First-principles data

r2SCAN predicts that rhombohedral Mo1 V4 in R-3m has a nearest-neighbour V–Mo distance of 2.57 Å and a closest V–V contact distance of 2.57 Å.
r2SCAN predicts that monoclinic Bi1 Ho2 Li3 Se6 in C2/m has a nearest-neighbour Li–Se distance of 2.80 Å, a nearest-neighbour Ho–Se distance of 2.85 Å and a nearest-neighbour Bi–Se distance of 2.92 Å.
r2SCAN gives LaRu2Al5 in Immm a nearest-neighbour Ru–Al distance of 2.41 Å and a nearest-neighbour La–Ru distance of 3.25 Å.
r2SCAN predicts that trigonal Co1 Li1 S2 in P-3m1 has a nearest-neighbour Co–S distance of 2.28 Å and a nearest-neighbour Li–S distance of 2.58 Å.
r2SCAN predicts that hexagonal Mo4 Rh1 Zr9 in P6_3/mmc has a nearest-neighbour Zr–Rh distance of 2.66 Å, a closest Mo–Mo contact distance of 2.70 Å and a nearest-neighbour Zr–Mo distance of 2.91 Å.
r2SCAN+rVV10 gives triclinic C16H26Co2O4P2 in P-1 a nearest-neighbour H–C distance of 1.08 Å, a nearest-neighbour C–O distance of 1.16 Å, a closest C–C contact distance of 1.42 Å, a nearest-neighbour Co–C distance of 1.73 Å and a nearest-neighbour C–P distance of 1.82 Å.
r2SCAN predicts that tetragonal Ag1 Au2 Sr5 in I4/mcm has a closest Au–Au contact distance of 2.97 Å, a nearest-neighbour Sr–Au distance of 3.28 Å and a nearest-neighbour Sr–Ag distance of 3.56 Å.
r2SCAN gives tetragonal Ba2 Ga1 Sn3 Zn4 in P-4m2 a nearest-neighbour Zn–Sn distance of 2.72 Å, a nearest-neighbour Zn–Ga distance of 2.75 Å and a nearest-neighbour Ba–Sn distance of 3.55 Å.